Formula	Symmetry	System	Method	Remark	Result
wurtzite-structure GaN with 50% of its cation sites occupied by Y	-	zero stress, one Ga24Y24N48 special quasirandom structure (SQS), single-domain	DFT (LDA)	not checked against measurements	elastic stiffness C11 191 GPa; elastic stiffness C12 129 GPa; elastic stiffness C13 118 GPa; elastic stiffness C33 164 GPa; elastic stiffness C44 65 GPa
4H-SiC(0001) with single-bilayer steps and hydrogen passivation everywhere but the reaction site	-	reaction SiF4(g) → SiF3* + F* (dissociative adsorption; SiF3 goes to the C atom and F to the Si atom) at an atom of a step's edge and a top atom bonded to it (bare C and bare Si), A = 2.62 nm² per surface cell	rev-vdW-DF2//r²SCAN+rVV10	r2SCAN+rVV10 missed its lab check on barriers	forward reaction barrier from the adsorbed state 0.12 eV; saddle-point energy relative to the separated reactants -0.16 eV; activation energy for the back reaction 2.25 eV; overall energy barrier (largest rise from any state to a later one) 0.12 eV
Ce-doped antipolar orthorhombic Pbca ZrO2 with 6.25% of the cation sites occupied by Ce	-	Zr30Ce2O64 SQS supercell, one configuration, matched to the polar phase's (111) plane at -1% biaxial strain, own lowest-energy orientation	r²SCAN+rVV10	not checked against measurements	ΔE vs. polar Pca21 film -10.9 meV per formula unit
e + CF2ClI → I + CF2Cl+ + 2e (dissociative ionization, gas phase)	-	-	PBE0-D3(BJ)//ωB97X-D3(BJ)	-	thermodynamic energy threshold E_thr at 0 K 10.54 eV
isolated system of one neutral neon atom and one neutral chromium atom	-	lowest electronic state found, relative to the separated-atom limit	scalar-relativistic MP2	not checked against measurements	interaction energy at a separation of 0.4 Å 1013.2 eV; interaction energy at a separation of 0.45 Å 712.4 eV; interaction energy at a separation of 0.5 Å 509.3 eV; interaction energy at a separation of 0.6 Å 277.2 eV; interaction energy at a separation of 0.7 Å 164.7 eV; interaction energy at a separation of 0.8 Å 105.8 eV
unsupported (011) nanosheet comprising 8 cationic layers of orthorhombic Pca21-HfO2	-	polar c axis, 37 Å² surface cell with 4 H2O adsorbed per face and 1 H⁺ moved from the P+ face to the P− face	r²SCAN+rVV10	not checked against measurements	average bond length in cation layer 7 from the positive polar surface 2.133 Å; average bond length in cation layer 8 from the positive polar surface 2.121 Å
H-terminated Si0.5Ge0.5(100)-(2×1) (one H per dimer atom)	-	band of the symmetric Hf-Cl stretch of Cl bonded to Hf (one mode per cell) at the reacting site after the step Si-H* + HfCl4 → Si-HfCl3* + HCl, in-plane cell area of 1.2 nm²	rev-vdW-DF2	one random arrangement of the alloy; the product may have lower forms	ν̃_harm 367 1/cm
fourth transition state in the aqueous cleavage of the Si-O bond of Si(OSiH3)(OH)2-OSiH3 (a cluster model of SiO2) by HF with HCl	-	3 further explicit waters, etchant at 1 mol/L, its parts already together, associative path; at this point: Si-O breaks	ωB97M-V/SMD//B3LYP-D4	-	Si(central)–O(leaving) Wiberg index 0.22; IAO atomic charge at the Si centre 1.95 e; net atomic charge of the leaving O from IAO population analysis -0.86 e
wurtzite Zn0.67Mg0.33O:Y with 8.33% cation-site substitution and 4.17% of cation sites vacant for charge compensation	-	zero stress, one Zn26Mg16Y4O48 special quasirandom structure (SQS), single-domain	hybrid DFT (HSE06)	the same calculation in r2SCAN+rVV10 missed its lab check	33 component of the piezoelectric strain tensor d 18.3 pm/V; 31 component of the piezoelectric strain tensor d -8.6 pm/V; 15 component of the piezoelectric strain tensor d -12.3 pm/V; effective piezoelectric coefficient d33,f of a clamped film along c 8.50 pm/V
monoclinic HfZrO4	Pc, monoclinic	La substituting for Hf, polar orthorhombic phase, Hf and Zr in alternate (001) planes, charge +1, spin 1, about C1 symmetry, nucleus: La with 8 O at 2.29 to 3.04 Å, part of the defect, 4.7 Å from the atom with the most spin	hybrid DFT (HSE06)	a lower, rearranged state exists; the defect's images may have set the spin's place	net unpaired spin inside the atomic Voronoi polyhedron 0.041 electrons; integrated s spin density inside the atomic PAW sphere 0.005 electrons; local p-channel spin population (PAW-sphere projection) 0.026 electrons; d-orbital spin population in the atom's PAW sphere 0.006 electrons; f component of the site's PAW-sphere spin magnetisation 0.007 electrons
amorphous Si3N4 with 4.3 NH2 and 4.3 NH per nm²	-	reaction NH2* + EtOH → OEt* + NH3 (EtOH = ethanol), 1.16 nm² cell	r²SCAN+rVV10	one patch of a glass that a learned potential made; the slab has a lower form	dTS(H–N) of the bond formed in the reaction 1.11 Å; dTS(Si–O) of the bond formed in the reaction 2.59 Å; O–H separation at the saddle point for the bond that breaks 1.48 Å; minimum possible magnitude of the transition state's imaginary frequency 187 1/cm
free-standing (110) slab of tetragonal (P42/nmc) ZrO2 with 6 cation layers	-	H2O adsorbed on both surfaces at 1 per 26 Å² each, indexed to lattice parameters 3.6, 3.6 and 5.2 Å	r²SCAN+rVV10	the same calculation in HSE06 missed its lab check; it may have no barrier to the lower form; sensitive to the arrangement of H; only metastable; the k-mesh can miss a band edge	bulk-based ionization potential (IP) of the surface with higher E_vac 7.20 eV; ionization energy from the bulk VBM at the surface with the lower vacuum level 7.11 eV
MoO2Cl2 adsorbate on the clean (110) face of rutile-structured SnO2	-	associative (non-dissociative) adsorption at 0.78 nm⁻²	r²SCAN+rVV10	partly dissociated, with a bond stretched by over 18%; at best metastable, as a reacted form is lower in r2SCAN+rVV10; a bond of the surface opens	deformation energy of the substrate 4.19 eV; E_def(adsorbate) 3.76 eV; interaction energy of the strained adsorbate and surface in the distortion/interaction analysis -10.00 eV; non-local dispersion part of the adsorption energy -0.42 eV; adsorption-induced change in zero-point energy 0.04 eV; highest adsorbate harmonic frequency 1046 1/cm
rutile GeO2	-	As substituting for Ge next to H at an interstitial site, charge state 0	DFT (r2SCAN)	-	q_Bader(O) for one atom 1.2 Å from the defect center -1.29 e; q_Bader(O) for one atom 1.8 Å from the defect center -1.26 e; q_Bader(O) for one atom 2.2 Å from the defect center -1.27 e; q_Bader(Ge) for one atom 2.4 Å from the defect center 2.59 e; q_Bader(O) for one atom 2.5 Å from the defect center -1.26 e; mean Bader charge per atom for 2 O atoms lying 2.6 Å from the defect center -1.29 e
clean TiN(100) surface	-	surface Ti atom (bonded to 5 N, and to F of the adsorbate; 0.1 Å below the adsorbate-free surface's top heavy atom; one of 2 alike) beside reacted octafluorocyclobutane (split into C4F6 (on Ti) and 2 × F (on Ti)), θ = 0.86 nm⁻²	r²SCAN ΔSCF on r²SCAN+rVV10 geometries	its lab check passed, but had no case like this; other products may be lower	titanium 2p3/2 core-electron binding energy shift (ΔCEBE) from the same level in the substrate 0.13 eV; Ti 2p3/2 XPS shift due to initial-state effects, measured from the substrate's own peak 0.21 eV; final-state term of ΔEB(Ti 2p3/2) relative to the substrate peak -0.08 eV
α-cristobalite SiO2(101) with 4.9 single silanols per nm²	-	surface O atom (bonded to Si, and to Hf of the adsorbate; 0.4 Å below the adsorbate-free surface's top heavy atom) beside the adsorbed product of the step O-Hf(C5H5)(NMe2)2* + H2O → O-Hf(C5H5)(NMe2)(OH)* + HNMe2 (earlier: HfCp(NMe2)3 binds at O-H and loses NMe2 as HNMe2), coverage 0.61 per nm²	PBEsol ΔSCF on r²SCAN+rVV10 geometries	its lab check passed, but had no case like this; the product may have lower forms	EB(O 1s) (adsorbate-free surface E_vac = 0, calibrated to one experimental line) 536.64 eV; oxygen 1s core-electron binding energy shift (ΔCEBE) from the same level in the substrate -1.30 eV